When a surface Ge atom (bonded to 3 Ge, and to C of the adsorbate; 0.4 Å below the adsorbate-free surface's top heavy atom; one of 2 alike) beside intact adsorbed benzene on pristine p(2×2)-reconstructed Ge(100) with buckled dimers (θ = 0.78 nm⁻²) is calculated with r2SCAN+rVV10, the lower end of the Ge–Ge bond-length range is 2.47 angstrom, the longest Ge–Ge bond is 2.49 angstrom and the substrate–adsorbate bond distance d(Ge–C) is 2.08 angstrom.